{"formula": "gas-phase reaction Mg(OAc)2 → Mg(OAc) + OAc", "xc": "r2SCAN-D4//PBE0-D3(BJ)", "remark": "not checked against measurements", "bond dissociation enthalpy at 298 K [kJ/mol]": 501.7}
{"formula": "hydroxylated m-ZrO2(-111) surface at a bridging OH coverage of 4.5 nm⁻²", "case": "band of the bend of OH bonded to two Zr (the lower in wavenumber of 2 such; 2 modes per cell) at the reacting site before the step O-H* + HfCl4 → O-HfCl3* + HCl, 1.3 nm² cell", "xc": "DFT (PBEsol)", "remark": "not checked against measurements; rough, from few k-points", "infrared intensity (per cell, summed over both in-plane directions) [km/mol]": 220}
{"formula": "CH3C on Ru(0001)", "case": "1.02 nm² cell", "xc": "rev-vdW-DF2", "work function (1.0 per nm²) [eV]": 4.95, "mean Bader charge per adsorbate (1.0 per nm²) [e]": -0.41, "work function (2.9 per nm²) [eV]": 4.42, "mean Bader charge per adsorbate (2.9 per nm²) [e]": -0.43, "work function (3.9 per nm²) [eV]": 4.21, "mean Bader charge per adsorbate (3.9 per nm²) [e]": -0.44}
{"formula": "clean TiN(100)", "case": "reaction Ru(EtCp)2 → C14H17Ru* + H* (by C-H scission, on the surface's metal atoms; Ru(EtCp)2 = bis(ethylcyclopentadienyl)ruthenium) at a full inhibitor layer of acetylacetone (enol) (bound by Hacac → C5H7O2* + ½ H2; 3.4 per nm²), less one molecule per cell,, 1.78 nm² cell", "xc": "rev-vdW-DF2//r2SCAN+rVV10", "remark": "not checked against measurements; its electronic state is in doubt", "transition-state energy (relative to the separated reactants) [eV]": 1.64, "activation barrier (from the adsorbed state) [eV]": 2.17, "shift of the transition-state energy by the inhibitor (inhibited less uninhibited surface, each at its best site) [eV]": 1.15}
{"formula": "wurtzite AlN", "sg": "P6_3mc, No. 186", "case": "germanium incorporated on the nitrogen sublattice, charge 0, spin 1/2, about C1 symmetry, nucleus: Al with 3 N at 1.87 to 1.89 Å and 1 Ge at 2.24 Å, 2.24 Å from the atom with the most spin", "xc": "DD-PBE0 on HSE06 geometries", "quadrupole coupling eQVzz/h of ²⁷Al [MHz]": 1.76, "net spin on the atom (in its Voronoi cell) [electrons]": 0.018}
{"formula": "(Y, Sb) co-doped anatase TiO2 (1 Y_Ti + 1 Sb_Ti in 8 f.u.)", "case": "lowest arrangement found, stress-free, space group P1, the ideal anatase cell's axes a ≤ b", "xc": "r2SCAN+rVV10", "remark": "not checked against measurements; functionals disagree on whether it's polar; includes local shifts around the defects", "mean polar displacement of Ti along a [Å]": 0.006, "mean polar displacement of Ti along b [Å]": 0.013, "mean polar displacement of Ti along c [Å]": 0.068}
{"formula": "amorphous Ga-Zn mixed oxide with a molar Ga-to-Zn ratio of 1:5", "case": "O atom (bonded to 4 Zn; 2.76 Å from the defect) at interstitial H (charge -1; as H on metal; nearest metals Zn at 1.6 Å, Zn at 1.7 Å, Zn at 2.2 Å, Zn at 2.8 Å and Zn at 3.2 Å)", "xc": "LAK on r2SCAN geometries", "remark": "such values missed their lab check; a learned potential made the glass; usually not the lowest form at this charge; includes a lasting rearrangement of the glass", "quadrupole coupling C_Q of ¹⁷O [MHz]": 2.86}
{"formula": "amorphous SiCN:H dielectric whose H atomic fraction is 39% (represented by Si36N22C28H54)", "case": "reaction Si-N + CH3OH → Si-OCH3 + H-N of one molecule with one Si-N bond, at one 1.79 Å bond picked for a low product, with the attacked Si bonded to 4 N, and the leaving N to 3 Si at angles of 112° and 127° to the bond, in the product", "xc": "r2SCAN+rVV10", "remark": "the glass is a bond-switching model", "Bader charge of the attacked Si [e]": 3.15, "Bader charge of the leaving N [e]": -2.05, "Bader charge of the molecule's O [e]": -1.41, "Bader charge of the transferred H [e]": 0.47}
{"formula": "gas-phase reaction MoCp(CO)2(NO) → Mo(CO)2(NO) + Cp", "xc": "CCSD(T)//PBE0-D3(BJ)", "remark": "not checked against measurements; a large T1 diagnostic; the program warned about an electronic state", "reaction enthalpy at 298 K [kJ/mol]": 539.9}
{"formula": "diffusion of the Ni vacancy in bulk NiSi2", "xc": "RPBE", "remark": "the same calculation in r2SCAN missed its lab check", "migration barrier [eV]": 1.84}
{"formula": "gaseous Pd(allyl)F", "case": "name: (allyl)fluoropalladium", "xc": "binary-encounter-Bethe (BEB) theory on Hartree-Fock orbitals with an ωB97M-V threshold", "remark": "not checked against measurements; Hartree-Fock's electronic state may differ from DFT's", "total electron-impact ionization cross section at 70 eV [Å²]": 12.5, "total electron-impact ionization cross section at 100 eV [Å²]": 12.7, "total electron-impact ionization cross section at 200 eV [Å²]": 10.7, "total electron-impact ionization cross section at 500 eV [Å²]": 6.68, "total electron-impact ionization cross section at 1000 eV [Å²]": 4.15}
{"formula": "wurtzite GaN", "case": "native nitrogen interstitial, charge +2, spin 1/2, about C1 symmetry, nucleus: Ga with 4 N at 1.92 to 1.95 Å, 5.38 Å from the atom with the most spin", "xc": "HSE06 hybrid DFT", "remark": "the isotropic part lacks core polarization", "principal ⁶⁹Ga hyperfine value (smallest in size) [MHz]": 7.08, "principal ⁶⁹Ga hyperfine value (middle in size) [MHz]": 7.40, "principal ⁶⁹Ga hyperfine value (largest in size) [MHz]": 10.9}
{"formula": "reaction Mo((CH3)3CN)* → Mo(CH3C(CH2)(CH3)N)* + H* on Si-terminated tetragonal MoSi2(112)", "xc": "RPBE//rev-vdW-DF2", "remark": "the barrier may be too low, as DFT didn't follow the whole path", "activation barrier from the adsorbed reactant [eV]": 1.16}
{"formula": "I-loss channel forming NH2⁻ in DEA to gaseous NH2I", "xc": "ωB97M-V//ωB97X-D3(BJ)", "remark": "not checked against measurements", "thermochemical threshold energy at 0 K [eV]": 1.09}
{"formula": "gaseous MoO2Cl(OtBu)", "case": "name: (tert-butoxo)chlorodioxomolybdenum", "xc": "binary-encounter-Bethe (BEB) theory on Hartree-Fock orbitals with an ωB97M-V threshold", "remark": "not checked against measurements; Hartree-Fock's electronic state may differ from DFT's", "total electron-impact ionization cross section at 12 eV [Å²]": 0.0882, "total electron-impact ionization cross section at 15 eV [Å²]": 0.917, "total electron-impact ionization cross section at 20 eV [Å²]": 4.75, "total electron-impact ionization cross section at 30 eV [Å²]": 11.2, "total electron-impact ionization cross section at 50 eV [Å²]": 17.4, "total electron-impact ionization cross section at 70 eV [Å²]": 19.3}
{"formula": "α-cristobalite SiO2(101) surface with a single-silanol density of 4.9 nm⁻²", "case": "(dimethylamino)trimethylsilane adsorbed, 1.63 nm² cell", "xc": "r2SCAN+rVV10", "shortest distance from the molecule's N to the surface's H [Å]": 1.57, "net Bader charge of the adsorbed molecule [e]": 0.11}
{"formula": "gaseous SnMe(NMe2)2", "case": "name: bis(dimethylamido)(methyl)tin", "xc": "binary-encounter-Bethe (BEB) theory on Hartree-Fock orbitals with an ωB97M-V threshold", "remark": "not checked against measurements; its ionization threshold is unsure", "total electron-impact ionization cross section at 50 eV [Å²]": 21.4, "total electron-impact ionization cross section at 70 eV [Å²]": 22.6, "total electron-impact ionization cross section at 100 eV [Å²]": 21.8, "total electron-impact ionization cross section at 200 eV [Å²]": 17.1, "total electron-impact ionization cross section at 500 eV [Å²]": 9.93, "total electron-impact ionization cross section at 1000 eV [Å²]": 5.99}
{"formula": "CoAl", "sg": "Pm-3m, No. 221", "case": "interstitial fluorine diffusion", "xc": "RPBE + harmonic transition-state theory on rescaled r2SCAN geometries and vibrations", "remark": "not checked against measurements; run without spin, though r2SCAN would give the crystal moments; most of the impurity would be trapped at vacancies, so a measured diffusivity would be lower", "log10 of the diffusivity in m²/s (100 °C)": -8.6, "log10 of the diffusivity in m²/s (400 °C)": -7.9, "log10 of the diffusivity in m²/s (800 °C)": -7.5, "activation energy of diffusion (Arrhenius slope at 400 °C) [eV]": 0.13, "log10 of the diffusion prefactor D0 in m²/s (400 °C)": -6.9}
{"formula": "Cl interstitial in amorphous InGaZnO4", "case": "charge -1, as a chloride ion, with Cl bonded to Zn at 2.35 Å, Ga at 2.58 Å, In at 2.93 Å, In at 2.98 Å", "xc": "r2SCAN meta-GGA", "remark": "a learned potential made the glass", "highest harmonic wavenumber of the defect's atoms, with the host held [cm-1]": 248, "Bader charge of that Cl [e]": -0.69}
{"formula": "reactant complex of the gas-phase abstraction Ru(chd)(CO)3 + H → Ru(cyclo[CH2CHCHCHCHCH])(CO)3 + H2", "case": "doublet; chd: 1,3-cyclohexadiene", "xc": "PW6B95-D3(BJ)//ωB97X-D3(BJ)", "remark": "not checked against measurements", "enthalpy at 298 K relative to the separated reactants [kJ/mol]": -88.3}
{"formula": "amorphous HfO2 with 6.7 OH groups/nm²", "case": "surface Hf atom (bonded to 6 O, and to Br of the adsorbate; 3.1 Å below the adsorbate-free surface's top heavy atom) beside intact adsorbed HfBr4, coverage 0.84 per nm²", "xc": "r2SCAN+rVV10", "remark": "one small patch, and a learned potential made the glass", "shortest bond length Hf-O [Å]": 2.04, "longest bond length Hf-O [Å]": 2.22, "bond length Hf-Br (to the adsorbate) [Å]": 2.97}
{"formula": "gas-phase dissociative electron attachment e⁻ + SiH3CH2SiH2Me → SiH3CH2SiHCH3⁻ + H", "case": "parent molecule: 1,3-disilabutane", "xc": "CCSD(T)//ωB97X-D3(BJ)", "remark": "not checked against measurements", "thermochemical threshold energy at 0 K [eV]": 2.68}
{"formula": "a-SiO_x with x = 1.75 (simulation cell: Si40O70)", "case": "reaction Si-O + H2O → Si-OH + H-O of one molecule with one Si-O bond, at one 1.62 Å bond picked as typical, with the attacked Si bonded to 4 O, and the leaving O to 2 Si at an angle of 127° to the bond", "xc": "r2SCAN on r2SCAN+rVV10 geometries", "remark": "the same calculation in r2SCAN+rVV10 missed its lab check on reaction energies; the glass is a bond-switching model", "reaction energy (from the free gas and the empty glass, negative if favourable) [eV]": 0.74}
{"formula": "3C-SiC", "sg": "F-43m", "case": "vanadium (V, which isn't a vacancy) on C's site, with the pure elements as reservoirs", "xc": "r2SCAN with HSE06 band edges", "remark": "not checked against measurements", "formation energy with Fermi level in mid gap [eV]": 5.96, "most stable charge with Fermi level in mid gap [e]": 2}
{"formula": "tetragonal (P42/nmc) HfO2 with Ca on 3.12% of the cation sites and compensating vacancies on 1.56% of the O sites", "case": "clamped to the polar phase's (001) plane at -3% biaxial strain, in its own lowest orientation, one quasi-random Hf31CaO63 cell", "xc": "DFT-LDA", "remark": "not checked against measurements", "shortest edge of the pseudocubic cell [Å]": 4.831, "middle edge of the pseudocubic cell [Å]": 5.030, "longest edge of the pseudocubic cell [Å]": 5.145}
{"formula": "HfRhSn", "sg": "P-62m", "case": "r2SCAN structure", "xc": "r2SCAN + spin-orbit coupling", "product ρλ of resistivity and mean free path (constant mean free path, along a) [×10⁻¹⁶ Ω m²]": 344, "product ρλ of resistivity and mean free path (constant mean free path, along c) [×10⁻¹⁶ Ω m²]": 10.4, "product ρλ of resistivity and mean free path (constant mean free path, from the conductivity's mean over directions) [×10⁻¹⁶ Ω m²]": 29.4}
{"formula": "cerium-doped Pca2_1 ZrO2 (12.5% of cation sites) with the dopants filling neighbouring cation planes perpendicular to the polar c axis successively", "case": "stress-free, Zr28Ce4O64 cell", "xc": "r2SCAN+rVV10", "mean static permittivity (at fixed strain)": 28.7, "static permittivity along the long axis a (at fixed strain)": 23.6, "static permittivity along b (at fixed strain)": 29.0, "static permittivity along the polar axis c (at fixed strain)": 33.4}
{"formula": "WRh3", "sg": "P6_3/mmc, No. 194", "case": "r2SCAN structure", "xc": "PBEsol + Boltzmann transport with a constant mean free path", "remark": "the same calculation in r2SCAN missed its lab check", "apparent carrier density from the size of the mean Hall coefficient at 295 K [×10²² cm⁻³]": 5.85, "Hall mobility at 295 K per nm of mean free path [cm²/(V s)]": 1.05}
{"formula": "polar o-Hf0.5Zr0.5O2 with 6.25% of the cations replaced by La and 1.56% of the O sites left vacant as compensation", "case": "(111) film at 0% biaxial strain, one quasi-random Hf15Zr15La2O63 cell", "xc": "DFT-LDA", "remark": "not checked against measurements", "mean static permittivity (at fixed strain)": 23.7, "static permittivity normal to the film (at fixed strain)": 23.8, "mean optical permittivity": 5.29, "static permittivity along the long axis a (at fixed strain)": 20.9, "static permittivity along b (at fixed strain)": 25.2, "static permittivity along the polar axis c (at fixed strain)": 25.1}
{"formula": "bare tungsten(110)", "case": "reaction [C5H14NSi]* + AlMe2(OiPr) → Me* + [C5H14NSi]AlMe(OiPr)* (AlMe2(OiPr) = isopropoxodimethylaluminium) at a full inhibitor layer of (dimethylamino)trimethylsilane (bound by SiMe3(NMe2) → SiC5H14N* + ½ H2; 2.0 per nm²), 1.48 nm² cell, gas at 10 Pa", "xc": "transition-state theory on rev-vdW-DF2//r2SCAN+rVV10", "remark": "not checked against measurements; no saddle was found; other bonds change too; the product can fall back, so it assumes a further step that takes 1 s; the products lie above the transition state; with estimated vibrations", "log10 of the net rate per site in s⁻¹, ignoring competing reactions (150 °C)": -12.6, "log10 of the net rate per site in s⁻¹, ignoring competing reactions (250 °C)": -13.3, "log10 of the net rate per site in s⁻¹, ignoring competing reactions (350 °C)": -13.7}
{"formula": "gas-phase reaction InCl2(O2CH) → InCl2 + O2CH", "xc": "PBE0-D3(BJ)", "remark": "not checked against measurements", "bond dissociation enthalpy at 298 K [kJ/mol]": 367.6, "reaction entropy at 298 K and 1 bar [J/(mol K)]": 185}
{"formula": "diamond-cubic Ge", "sg": "Fd-3m, No. 227", "case": "silicon on a lattice site adjacent to carbon on a lattice site, at the measured lattice, charge 0, atom: Si with 1 C at 1.98 Å and 3 Ge at 2.46 Å, part of the defect", "xc": "r2SCAN meta-GGA", "Bader charge of Si (ground state) [e]": 0.89}